DFT results

Formula  Case  Functional  Theoretical electronic band gap [eV]  experiment
wurtzite lithium fluoride  (0001) biaxial strain, ε = -1%  GW (G0W0@PBE)  12.1  unstrained LiF (rock salt, Fm-3m): band gap = 13.7 eV (mostly low-temperature values)
C  sheet, -1.2% biaxial strain in its plane  PW91  0.0  -